{"formula": "trigonal tungsten aluminum nitride WAlN2", "sg": "P3m1", "xc": "DFT (PBEsol)", "remark": "doubtful: it includes the strain energy of another functional's geometry", "ΔHf [eV atom⁻¹]": -0.71}
{"formula": "MnPtCo6", "sg": "P4/mmm", "case": "+3.38% shear strain between [001] and [100]", "xc": "DFT (PBEsol)", "remark": "not the ground state; doubtful", "average DOS within approximately ±0.2 eV of the Fermi level [states/eV per atom]": 1.535, "spin polarization near the Fermi level [%]": -22.00, "energy relative to the unstrained structure [meV per atom]": 5.696}